Within hybrid DFT (HSE06), AgBa<sub>2</sub>Fe<sub>2</sub>N<sub>3</sub> (Cc, monoclinic) is found to have a computed direct band gap of 1.800 eV and a largest local spin magnetic moment μ<sub>spin</sub> of 3.237 Bohr magnetons.
Within PET-OMat-S (machine-learned potential), Sr<sub>2</sub>AuSb (Fm-3m, cubic) is found to have a Hill-averaged shear modulus G<sub>H</sub> of 20.60 GPa, an aggregate Young's modulus Y (VRH) of 52.23 GPa, a single-crystal elastic constant C11 of 76.14 GPa, a single-crystal elastic constant C12 of 18.13 GPa, a single-crystal elastic constant C44 of 16.34 GPa and a VRH Poisson's ratio of 0.268.